Calculated properties

formula; space group; case; method; remark; result
tungsten titanium vanadium oxide W2TiVO8; Cmmm; -; HISS; not the ground state; maximum atom-resolved spin moment 1.616 Bohr magnetons
CsRb3P2Br10; Pmm2; at 1 GPa; GGA-PBEsol; -; volume per atom 32.7 Å^3/atom
Co4Ag3; I4/mmm; -; r²SCAN; doubtful: it includes the strain energy of another functional's geometry; formation enthalpy 0.25 eV atom⁻¹
titanium trisulfide; P21/m; +1.8% shear strain between [100] and [010]; HSE06+D3; -; "mean NN distance 2.226 Å; distance from titanium to the closest atom in its first coordination shell 2.439 Å; d_max from Ti to its first coordination shell 2.632 Å"
Sr-Mg-Ag-In compound SrMgAg2In2; P-3m1; +0.5% biaxial strain in the (0001) plane; GGA-PBEsol; -; computed energy band gap 0.00 eV
magnesium orthogermanate; Cmc21; -; revTPSS; -; hole effective mass (harmonic mean over directions) 1.723 m₀
yttrium gallium oxide Y3GaO6; Cmc21; at 5 GPa; r²SCAN; doubtful; hole effective mass (harmonic mean over directions) 1.872 m₀
Ga5Al2P4Sb3; R3m; +2.4% biaxial strain in the (10-10) plane; GGA-PBEsol; -; "strain energy 10.52 meV/atom; average of the two in-plane principal stresses (tension taken as positive) 2.969 GPa"
lead orthogermanate; I4/mmm; at 16 GPa; HSE06+BSE; -; n_BSE(589 nm) 2.799
hafnium bismuth antimonide HfBi2Sb; Cmc21; -; MACE-MPA-0 (machine-learned potential); -; formation enthalpy -0.16 eV atom⁻¹
Mo2V2FeCoGa2; P-4m2; on the lattice of Mo2Mn2FeCoGa2; PBEsol+DMFT; -; computed energy band gap 0.00 eV
Ni-Cu-Al-Sn compound Ni2Cu4Al7Sn; Pm; -; mBEEF; -; DOS within ~0.4 eV of EF 0.283 states/eV per atom
Co-Ag-Cu compound Co3Ag2Cu2; C2/m; -; EAM (force field); -; volume per atom 13.4 Å^3/atom
Ta-W compound TaW2; P63/mmc; -; r²SCAN; -; volume per atom 17.3 Å^3/atom
Ru-Ir compound RuIr; P-3m1; -1% biaxial strain in the (0001) plane; GGA-PBEsol; -; "avg. Fermi velocity vF 5.282 10⁵ m/s; strain energy 6.575 meV/atom; average of the two in-plane principal stresses (tension taken as positive) -7.671 GPa"
ZrNH; P4/nmm; -; r²SCAN; -; ΔE vs. F-43m order 181.1 meV/atom